Q: What does HISS give for CaAg3Ga2 (space group #65) (-1% biaxial strain in the (001) plane)?
A: The density of states within about 0.2 eV of the Fermi level is 0.244 states/eV per atom, the energy relative to the unstrained cell is 1.638 meV/atom and the mean in-plane stress, positive in tension is -1.445 GPa.

Task: estimate the DFT-r2SCAN result for MgZn3S2Se2 (space group #160) (-0.5% uniaxial strain along [0001]).
Answer: lowest optical phonon at the zone centre (negative if imaginary) 45.90 cm⁻¹, mean electronic relative permittivity 5.367, long-wavelength refractive index (mean over directions) 2.317 and birefringence (extraordinary less ordinary index) -0.017

Q: What does DFT-r2SCAN give for GaAl3PSb3 (space group #160)?
A: The lattice constant a is 4.250 Å, the lattice constant c is 41.64 Å, the density is 4.184 g/cm³ and the mean distance to the nearest neighbour is 2.554 Å.

Task: estimate the DFT-PBEsol result for RbAuF6 (space group #166).
Answer: hole mass (harmonic mean over directions) 4.227 m_e, shear modulus (Hill average) 5.74 GPa, Young's modulus (Hill average) 15.10 GPa, elastic constant C11 22.57 GPa and elastic constant C12 10.42 GPa

Task: estimate the PET-OMat-S (machine-learned potential) result for BaSr2In (space group I4/mmm).
Answer: formation energy -0.23 eV/atom

Q: What does LC-ωPBE give for YScAlN3 (space group #156) (+1.6% uniaxial strain along [1-100])?
A: The calculated band gap is 6.17 eV.

Task: estimate the PET-MAD-S 1.6 (machine-learned potential) result for V3Mo3Al2C4 (space group #156).
Answer: formation energy -0.34 eV/atom

Q: What does DFT-r2SCAN give for CoMoN2 (space group #194) (remark: without LO-TO splitting)?
A: The highest zone-center phonon frequency is 702 cm-1.

Task: estimate the DFT-HSE06 result for Ti2Ru3PtAl2 (space group I-4m2).
Answer: volume 13.8 Å³/atom

Q: What does r²SCAN+rVV10 give for Cr3Fe3Ir2N2 (space group #69)?
A: The calculated band gap is 0.00 eV.

Task: estimate the MACE-MPA-0 (machine-learned potential) result for Fe3Sn2Pb (space group P-6m2).
Answer: shear modulus (Hill average) 43.95 GPa, Young's modulus (Hill average) 113.4 GPa, elastic constant C11 171.4 GPa, elastic constant C12 88.87 GPa, elastic constant C13 39.66 GPa and elastic constant C33 146.2 GPa

Q: What does DFT-PBEsol give for PbSi5C6 (space group C222)?
A: The formation energy is 0.10 eV/atom.

Task: estimate the DFT-r2SCAN result for ScInN2 (space group P4/nmm) (+0.75% biaxial strain in the (001) plane).
Answer: calculated smallest direct gap 1.029 eV

Task: estimate the B3PW91 result for Fr2LuAgI6 (space group #225).
Answer: calculated band gap 3.49 eV

Q: What does DFT-HSE06 give for HfGaAl2 (space group #123)?
A: The lowest optical phonon at the zone centre (negative if imaginary) is 122.6 cm⁻¹.

Task: estimate the DFT (LDA) result for Ti4IrCu3 (space group P4mm).
Answer: density of states within about 0.2 eV of the Fermi level 0.713 states/eV per atom

Q: What does rVV10 give for HfSn2SSe5 (space group #156)?
A: The lowest optical phonon at the zone centre (negative if imaginary) is 17.94 cm⁻¹.

When unstrained CdSe (wurtzite, P63mc) is measured, the band gap is 1.73 eV.
Q: What does TASK give for CdSe (space group Fm-3m) (+2.4% biaxial strain in the (110) plane, other dimensions held)?
A: The calculated smallest direct gap is 1.933 eV.

Task: estimate the DFT-r2SCAN result for LaCuSb (space group #186) (on the lattice of LaPtSb) (remark: doubtful).
Answer: resistivity from phonons at 300 K (in the basal plane) 165.2 μΩ cm, resistivity from phonons at 300 K (along c) 186.7 μΩ cm, electron-phonon coupling constant λ 1.367 and electrons' mean free path at 300 K 1.012 nm

Q: What does DFT (LDA) give for BaMgGaSn2 (space group #119)?
A: The lowest optical phonon at the zone centre (negative if imaginary) is 40.97 cm⁻¹.

Task: estimate the r²SCAN+rVV10 result for NbSi (space group #62).
Answer: density of states within about 0.2 eV of the Fermi level 0.514 states/eV per atom

Task: estimate the DFT-r2SCAN result for GaAlN2 (space group #115) (at 10 GPa).
Answer: lowest optical phonon at the zone centre (negative if imaginary) 179.9 cm⁻¹, mean lattice thermal conductivity at 300 K 142.8 W/(m K), lattice thermal conductivity across the c axis at 300 K 165.6 W/(m K), lattice thermal conductivity along the c axis at 300 K 97.34 W/(m K) and mean lattice thermal conductivity at 300 K with a single isotope of each element 155.8 W/(m K)

Task: estimate the EAM (force field) result for Ti2W3 (space group R-3m) (+2% biaxial strain in the (0001) plane).
Answer: lowest optical phonon at the zone centre (negative if imaginary) 127.2 cm⁻¹

Task: estimate the PET-OMat-S (machine-learned potential) result for BaZn2Ni (space group #160).
Answer: formation energy -0.20 eV/atom